B1 InN (1 1 0) surface, t_film = 6.6 Å / revPBE / average DOS within approximately ±0.2 eV of the Fermi level 0.180 states/eV per atom
Al1 Cu1 Ta2 (1 1 0) surface (Pmmm, No. 47), t_film = 4.6 Å / PBEsol / average DOS within approximately ±0.2 eV of the Fermi level 1.161 states/eV per atom
B33 ZrNi (0 0 1) surface (Cmcm, No. 63), t_film = 6.0 Å / r2SCAN / average DOS within approximately ±0.2 eV of the Fermi level 0.970 states/eV per atom
Au1 Sb2 Sn2 (1 0 0) surface (Aea2, No. 41), t_film = 9.9 Å / PBE / average DOS within approximately ±0.2 eV of the Fermi level 0.346 states/eV per atom
face-centered cubic Ag (1 1 1) surface, t_film = 4.7 Å / WC (remark: doubtful) / average DOS within approximately ±0.2 eV of the Fermi level 0.296 states/eV per atom
Ge1 Pd2 Si1 (P21/m, No. 11) / r2SCAN / average DOS within approximately ±0.2 eV of the Fermi level 0.270 states/eV per atom
Cl6 Co1 Sn1 (R3, No. 146), nanosheet, 1L nanosheet / rev-vdW-DF2 / average DOS within approximately ±0.2 eV of the Fermi level 0.827 states/eV per atom / spin polarization around the Fermi energy -99.90 % / maximum atom-resolved spin moment 2.465 μ_B
CrB-type NbB (0 0 1) surface, t_film = 6.3 Å / r2SCAN / average DOS within approximately ±0.2 eV of the Fermi level 0.307 states/eV per atom